Calculated properties

According to MACE-MPA-0 (machine-learned potential), ZrMoCN (R3m) has a modulus of rigidity (Hill average) of 100.7 GPa, a Young's modulus E in the Hill approximation of 263.3 GPa, a C11 of 361.8 GPa, a C12 of 178.0 GPa, a C13 of 161.8 GPa and a C33 of 325.6 GPa. According to SevenNet-l3i5 (machine-learned potential), LaZnSbO (P4/nmm) has a modulus of rigidity (Hill average) of 16.77 GPa, a Young's modulus E in the Hill approximation of 45.89 GPa, a C11 of 100.7 GPa, a C12 of 56.67 GPa, a C13 of 42.56 GPa and a C33 of 62.25 GPa. At the MACE-MPA-0 (machine-learned potential) level, Mn5Fe3 (I4/mmm) shows a modulus of rigidity (Hill average) of 91.05 GPa, a Young's modulus E in the Hill approximation of 228.3 GPa, a C11 of 304.4 GPa, a C12 of 25.59 GPa, a C13 of 118.0 GPa and a C33 of 264.9 GPa. At the MACE-MPA-0 (machine-learned potential) level, CoPtAl5 (Cm) shows a modulus of rigidity (Hill average) of 40.23 GPa, a Young's modulus E in the Hill approximation of 108.4 GPa, a Poisson's ratio (Voigt–Reuss–Hill average) of 0.347, a polycrystalline longitudinal sound velocity of 5.198 km s⁻¹, an aggregate shear-wave velocity V_S of 2.514 km s⁻¹ and a θ_D from the mean sound velocity of 345.0 K. According to PET-OMAD-S (machine-learned potential), rock-salt ScS has a modulus of rigidity (Hill average) of 58.34 GPa, a Young's modulus E in the Hill approximation of 147.7 GPa, a C11 of 267.6 GPa, a C12 of 23.76 GPa, a C44 of 33.85 GPa and a Poisson's ratio (Voigt–Reuss–Hill average) of 0.266. Experimentally, BP (F-43m) has a shear modulus of 136 GPa and a Young's modulus of 324 GPa. At the rev-vdW-DF2 level, BP (R3m) shows a modulus of rigidity (Hill average) of 47.70 GPa, a Young's modulus E in the Hill approximation of 116.2 GPa, a C11 of 405.2 GPa, a C12 of 108.4 GPa and a C13 of -0.74 GPa. At the SevenNet-0 (machine-learned potential) level, ordered Sn0.25Ge0.125Si0.625 (P-42m) shows a modulus of rigidity (Hill average) of 26.70 GPa, a Young's modulus E in the Hill approximation of 70.49 GPa, a C11 of 96.48 GPa, a C12 of 48.39 GPa, a C13 of 51.73 GPa and a C33 of 90.95 GPa. According to PET-OMat-S (machine-learned potential), perovskite-type Mn4C has a modulus of rigidity (Hill average) of 118.2 GPa, a Young's modulus E in the Hill approximation of 302.0 GPa, a C11 of 478.2 GPa, a C12 of 99.90 GPa, a C44 of 85.50 GPa and a Poisson's ratio (Voigt–Reuss–Hill average) of 0.277. According to PBEsol, NaScF4 (Cmmm) (at 1 GPa) has a modulus of rigidity (Hill average) of 21.62 GPa and a Young's modulus E in the Hill approximation of 57.26 GPa. According to MACE-MPA-0 (machine-learned potential), ordered Ge0.875Si0.125 (P3m1) has a modulus of rigidity (Hill average) of 44.91 GPa, a Young's modulus E in the Hill approximation of 112.6 GPa, a C11 of 137.5 GPa, a C12 of 50.21 GPa, a C13 of 37.14 GPa and a C33 of 161.7 GPa. At the MACE-MPA-0 (machine-learned potential) level, ordered ZnSe0.75S0.25 (Pm-3m) shows a modulus of rigidity (Hill average) of 36.28 GPa, a Young's modulus E in the Hill approximation of 93.37 GPa, a C11 of 115.7 GPa, a C12 of 51.66 GPa, a C44 of 39.42 GPa and a Poisson's ratio (Voigt–Reuss–Hill average) of 0.287. According to revPBE+U, NaLaSn2O6 (P4/mmm) (at 12 GPa) has a modulus of rigidity (Hill average) of 82.75 GPa, a Young's modulus E in the Hill approximation of 217.3 GPa, a C11 of 353.6 GPa, a C12 of 98.84 GPa and a C13 of 123.5 GPa.